Computed values

compound & space group & theory & reflectivity for light of wavelength 450 nm [%] & reflectivity for light of wavelength 550 nm [%] & reflectivity for light of wavelength 633 nm [%] & reflectivity for light of wavelength 650 nm [%] \\
\hline
CaNi$_2$Sn & Pmma & r2SCAN & 51 & 53 & 60 & 61 \\
Pd$_3$CuAl$_2$ & P4/mmm & r2SCAN & 44 & 59 & 68 & 69 \\
TaS$_2$ (tantalum(IV) sulfide) & P6$_3$/mmc & r2SCAN+rVV10 & 27 & 26 & 25 & 24 \\
Pt$_2$TiAl & Pmmn & r2SCAN & 48 & 48 & 54 & 55 \\
Sc4Ni2RhIn & R-3m & r2SCAN & 39 & 40 & 44 & 44 \\
Sc$_2$VAuN & P4/mmm & r2SCAN & 45 & 47 & 50 & 51 \\
LaY$_3$Mg$_2$ & P4/mmm & r2SCAN & 60 & 58 & 57 & 57 \\
CaAs & P6$_3$/mmc & r2SCAN+rVV10 & 41 & 33 & 46 & 46 \\
La3NiPd2Sn3 & P-62m & r2SCAN & 50 & 49 & 51 & 52 \\
YbGa4Ge2 & I4cm & r2SCAN & 63 & 63 & 63 & 64 \\
Ca$_2$AuZn & Amm2 & r2SCAN & 52 & 65 & 74 & 74 \\
TaNiIr & P6$_3$/mmc & r2SCAN & 54 & 44 & 48 & 49 \\
Pt2SbS4 & I41/a & r2SCAN & 47 & 41 & 39 & 38 \\
CoNi & C2/m & r2SCAN & 67 & 69 & 69 & 69 \\
YNbAl & P4/nmm & r2SCAN & 48 & 50 & 51 & 51 \\
Sr$_2$MnScO$_6$ & Fm-3m & r2SCAN+U & 15 & 11 & 9 & 9 \\
Rh$_2$CuAl$_8$ & C2/m & r2SCAN & 55 & 54 & 56 & 56 \\
WIrP & Pnma & r2SCAN & 54 & 54 & 55 & 55 \\
ordered RhSn$_{0.25}$Ge$_{0.75}$ & Pm & r2SCAN & 47 & 52 & 51 & 51 \\
Y$_4$RuAu & C2/c & r2SCAN & 45 & 48 & 49 & 50 \\
Sc$_4$OsGa$_3$ & P4/mmm & r2SCAN & 56 & 56 & 57 & 57 \\
TiPt2Zn2 & C2/m & r2SCAN & 53 & 55 & 55 & 56 \\
YRhInGa$_4$ & P4/mmm & r2SCAN & 49 & 58 & 56 & 55 \\
LaPd$_2$Ga$_5$ & Immm & r2SCAN & 58 & 61 & 59 & 59 \\
tetragonal hafnium dihydride & - & r2SCAN & 46 & 49 & 51 & 52 \\
Ca$_5$AgZn$_2$ & I4/mcm & r2SCAN & 77 & 74 & 74 & 74 \\
Ag2Ga13 & R-3m & r2SCAN & 74 & 74 & 75 & 74 \\
MnPt$_3$ & I4/mmm & r2SCAN & 66 & 65 & 63 & 63 \\
Sc$_2$Pd$_3$Sn$_2$ & R3m & r2SCAN & 38 & 44 & 52 & 51 \\
Li$_2$Pd$_2$Cd$_2$InSn & P-4m2 & r2SCAN & 57 & 46 & 51 & 55 \\
TiPd$_2$Al$_3$ & P4/mmm & r2SCAN & 42 & 54 & 57 & 59 \\
Ni12SnSb3 & P4/mmm & r2SCAN & 46 & 58 & 66 & 66 \\